Simulation summary

At the r2SCAN+U level, spinel cobalt chromite [Fd3̄m] shows a maximum atomic magnetic moment μ_max of 2.48 μB, a saturation magnetisation μ_0M_s of 0.48 T and an energy by which FM order is favored over the best competing order of -50 meV per magnetic atom. Experimentally, it has a saturation moment per atom of 0.0257 μB (spinel, 0 K).